Calculated properties

TASK gives Ca4MgZnP2As2 [Cm] a hole mass (harmonic mean over directions) of 0.583 m_e.

r2SCAN meta-GGA predicts that NaCuS [P-6m2] has a hole mass (harmonic mean over directions) of 0.437 m_e.

DFT-LDA gives Ga2Al3P2Sb3 [R3m] (remark: doubtful: the gap is so narrow that the bands may be inverted) a hole mass (harmonic mean over directions) of 0.141 m_e.

SCAN gives KNa2Au3SbP [R3m] a hole mass (harmonic mean over directions) of 0.186 m_e.

r2SCAN+D3(BJ)-ATM gives CuZn2AlS4 [I-42m] a hole mass (harmonic mean over directions) of 0.767 m_e.

HSE06 hybrid DFT gives CsCuC2 [P4/mmm] (remark: doubtful) a hole mass (harmonic mean over directions) of 0.983 m_e.

AK13 predicts that Ba3SiSe3SO [Cm] (remark: doubtful) has a hole mass (harmonic mean over directions) of 2.539 m_e.

mBJ gives TlAuI2 [C2/m] a hole mass (harmonic mean over directions) of 0.659 m_e.

DFT-LDA predicts that Rb2AuCuSe2 [C2/m] has a hole mass (harmonic mean over directions) of 0.398 m_e, a shear modulus (Hill average) of 6.70 GPa, a Young's modulus (Hill average) of 18.39 GPa, a Poisson's ratio (Hill average) of 0.372 and a longitudinal speed of sound in a polycrystal of 2.508 km/s.

GGA-PBEsol gives AlVO4 [F-43m] (remark: doubtful) a hole mass (harmonic mean over directions) of 1.802 m_e.

r2SCAN meta-GGA predicts that Zn3S2Te [R3m] has a hole mass (harmonic mean over directions) of 0.311 m_e.

r2SCAN meta-GGA predicts that Ca3SeC3 [P-6m2] has a hole mass (harmonic mean over directions) of 0.675 m_e.

HISS+SOC predicts that ZnGa2Se3S [Cm] has a hole mass (harmonic mean over directions) of 0.373 m_e, a shear modulus (Hill average) of 30.13 GPa, a Young's modulus (Hill average) of 75.17 GPa, a highest zone-centre vibration of the computed cell of 343.8 cm⁻¹, an energy of mixing from ZnGa2Se4 and ZnGa2S4 in the I-42m structure of 4.842 meV/atom and a Poisson's ratio (Hill average) of 0.247.

BEEF-vdW predicts that Fr3YF6 [I4/m] (remark: doubtful) has a hole mass (harmonic mean over directions) of 6.080 m_e.

revTPSS gives Cd2BeSeTe2 [P3m1] a hole mass (harmonic mean over directions) of 0.256 m_e.

r2SCAN meta-GGA gives SrCaMg4P2As2 [Cm] a hole mass (harmonic mean over directions) of 0.340 m_e, a highest zone-centre vibration of the computed cell of 344.0 cm⁻¹ and an energy of mixing from CaMg2PAs and SrMg2PAs in the P3m1 structure of 5.645 meV/atom.

r2SCAN meta-GGA gives CsTlZrF6 [P312] (remark: doubtful) a hole mass (harmonic mean over directions) of 6.042 m_e.

mBJ predicts that beta-Co2As2O7 (remark: doubtful) has a hole mass (harmonic mean over directions) of 5.385 m_e.

HSE06 hybrid DFT predicts that Li4IrO4 [C2/m] (remark: not the ground state; doubtful) has a hole mass (harmonic mean over directions) of 3.022 m_e.

DFT-LDA gives Na2PtI6 [R-3] a hole mass (harmonic mean over directions) of 0.605 m_e.

DFT-LDA predicts that Zn5Se4Te [R3m] has a hole mass (harmonic mean over directions) of 0.234 m_e.

r2SCAN meta-GGA predicts that CdInGaTe2S2 [P1] has a hole mass (harmonic mean over directions) of 0.322 m_e.

vdW-DF3-opt1 gives C3ClN [P21/m] a hole mass (harmonic mean over directions) of 1.335 m_e.

GGA-PBEsol predicts that Nb2Co2GaSb [I-42d] has a hole mass (harmonic mean over directions) of 0.506 m_e, a shear modulus (Hill average) of 92.49 GPa, a Young's modulus (Hill average) of 237.0 GPa, an elastic constant C11 of 322.4 GPa, an elastic constant C12 of 110.6 GPa and an elastic constant C13 of 110.0 GPa.